Simulation summary

compound & symmetry & functional & remark & mixing enthalpy with respect to C2 ZnN$_{6}$ and C2 CdN$_{6}$ [meV per atom] \\
\hline
ZnCdN$_{12}$ & P1 & WC & doubtful: it includes the strain energy of another functional's geometry & 0.471 \\